Compound; Symmetry; Method; Remark; E_f [eV atom⁻¹]
rhombohedral AlPtS2; R-3m, rhombohedral; HSE06; doubtful: it includes the strain energy of another functional's geometry; -0.67
monoclinic AgLa2Zn3; Cm, monoclinic; SevenNet-l3i5 (machine-learned potential); -; -0.37
monoclinic OSb2TiZr; C2/m, monoclinic; LDA; doubtful: it includes the strain energy of another functional's geometry; -1.29
trigonal AgAu2Ga2Lu; P-3m1, trigonal; PBEsol; -; -0.49
cubic Co3Te4V; P-43m, cubic; PBEsol; -; -0.06
Pd5Al3; Cmmm; r2SCAN; -; -0.81
tetragonal Bi2SnZn; I-42d, tetragonal; r²SCAN+SOC; -; 0.06
tetragonal AuCaRuSi2; I-4m2, tetragonal; rSCAN; doubtful: it includes the strain energy of another functional's geometry; -0.56
hexagonal HfSTe; P-6m2, hexagonal; r²SCAN+rVV10; -; -1.17
rhombohedral As4B2Ga3N; R3m, rhombohedral; PBEsol; -; 0.01
triclinic O10TaV3; P1, triclinic; HSE06; -; -2.42
trigonal Mo3S2Se6Sn; P3m1, trigonal; MS-PBEl; doubtful: it includes the strain energy of another functional's geometry; -0.40
V2AgCu; P4mm; HSE06; doubtful: it includes the strain energy of another functional's geometry; 0.24
tetragonal In2Ni2SbSn; P-4m2, tetragonal; MACE-MPA-0 (machine-learned potential); -; -0.15
tetragonal HfO8Si2Zr; I-4m2, tetragonal; r2SCAN; -; -3.44
hexagonal N2TeZr2; P63/mmc, hexagonal; PBEsol; -; -1.54
monoclinic BBaNaO3; C2/m, monoclinic; r2SCAN; -; -2.74
cubic Fr2I6InSc; Fm-3m, cubic; HSE06; -; -1.42
orthorhombic InRh2Sn3; Fmm2, orthorhombic; PBEsol; -; -0.44
tetragonal AgAu6CuSc4; I4mm, tetragonal; SevenNet-0 (machine-learned potential); -; -0.71
trigonal BaHMgSb; P3m1, trigonal; PBEsol; -; -0.77
tetragonal In4Sc3Ti; I4/mmm, tetragonal; PBEsol; -; -0.41
hexagonal CoP2W; P63/mmc, hexagonal; PET-OMat-S (machine-learned potential); -; -0.51
tetragonal CCoCuLa2; P4/mmm, tetragonal; r2SCAN; -; -0.20